Simulation summary

orthorhombic SbSc5Te4 (Immm, no. 71)
functional: r2SCAN+D3(BJ)
atomic volume: 25 Å^3/atom

trigonal Ba2NiPtO6 (barium nickel platinum oxide) (P3m1, no. 156)
functional: mBEEF
remark: doubtful
direction-averaged hole mass mh (harmonic mean): 3.102 m_e

W2Mo2SeTe7 (P3m1), +2% uniaxial strain along [1-100], other dimensions held
functional: r2SCAN+rVV10
direction-averaged hole mass mh (harmonic mean): 1.319 m_e
strain energy Es: 4.041 meV/atom
uniaxial stress (tension positive): 2.621 GPa

orthorhombic TaNb5P6 (tantalum niobium phosphide) (Amm2, no. 38)
functional: optB88-vdW
N(E) within ~0.4 eV of EF: 0.364 states/eV per atom

orthorhombic ZrTi5Ga2O2 (zirconium titanium gallium oxide) (Amm2, no. 38), at the lattice parameters of Hf5ZrGa2O2
functional: r2SCAN+D3(BJ)-ATM
calculated electronic band gap: 0.0 eV

tetragonal V5RuGe2 (vanadium ruthenium germanide) (P-4m2, no. 115), uniaxial strain ε = -0.8% along [100]
functional: HSE03
calculated electronic band gap: 0.0 eV

tetragonal intermetallic Ir2CoPt (P4mm, no. 99), all spins aligned parallel
functional: DFT (LDA)
N(E) within ~0.4 eV of EF: 1.181 states/eV per atom
spin polarisation in the vicinity of the Fermi level: -11.19 %
maximum spin magnetic moment on a single atom: 1.232 μB

tetragonal ZnSe (zinc selenide) (P4_2/mnm, no. 136)
functional: DD-RSH-CAM
calculated smallest direct gap: 2.939 eV
experimental value: ZnSe (cubic, F-43m): band gap = 2.6 eV

MnNi5 (P-62m), -2.25% biaxial strain in the (0001) plane
functional: HSE12s
magnetic moment per atom: 1.6 μB/atom

cubic Hf3GaC (hafnium gallium carbide) (Pm-3m, no. 221)
functional: LDA (VWN)
N(E) within ~0.2 eV of EF: 0.485 states/eV per atom

tetragonal intermetallic Hf3NbCu4 (P4/mmm, no. 123)
functional: DFT (r2SCAN)
remark: doubtful
atomic volume: 16 Å^3/atom

orthorhombic In2BiSe (indium bismuth selenide) (Cmmm, no. 65)
functional: DFT (r2SCAN)
N(E) within ~0.4 eV of EF: 0.330 states/eV per atom